According to HSE, a substitutional copper impurity at the zinc site (CuZn) in chalcopyrite zinc tin arsenide (1/8 substitution) has a computed largest energy gap near the Fermi level of 0.556 eV and a computed energy gap between occupied and unoccupied states of 0.000 eV. Experimentally, undoped ZnSnAs2 (I-42d) has a band gap of 0.7 eV.
According to PET-OMAD-S (machine-learned potential), a neutral H interstitial in Mg12RhIn3 (space group P4/mmm) (32-atom cell, from the pure elements) has an E_f of -0.1 eV.
At the r²SCAN level, Mg3CdHgSeTe4 (space group Cm) shows an average volume per atom of 33 Å3/atom.
According to GGA-PBEsol, SrInGaS4 (space group I222) has a median optical transition energy of 5.730 eV and a SrIn2S4–SrGa2S4 mixing energy (I422 endmembers as reference) of 2.833 meV per atom.
At the PET-OMat-S (machine-learned potential) level, V7Fe6 (space group R-3m) shows an average volume per atom of 12 Å3/atom.
At the HSE level, the Sc3Cu2Al (101) surface (space group P4/mmm) (6.1 Å thick film) (remark: doubtful) shows a mean density of states in a window of roughly ±0.2 eV centred on EF of 0.573 states/eV per atom.
At the r2SCAN+SOC level, Ag substituting for Cu in IrCu2Al4 (space group Cmmm) (25% Ag) shows a mean density of states in a window of roughly ±0.4 eV centred on EF of 0.215 states/eV per atom.
According to HISS+SOC, the (001) surface of CsKO (space group C2/m) (6.8 Å film) (remark: doubtful: it includes the strain energy of another functional's geometry) has an E_surf of 0.1 J m-2.